Calculated properties

Crystal & Space group & System & Functional & Calculated VBM–CBM gap [eV] \\
\hline
HfZrO$_{4}$ (hafnium zirconate) & Pc & - & DFT-PBE & 3.89 \\
TaZrC$_{2}$ & P4/mmm & +0.8% equibiaxial strain in (001) & DFT (LDA) & 0.00 \\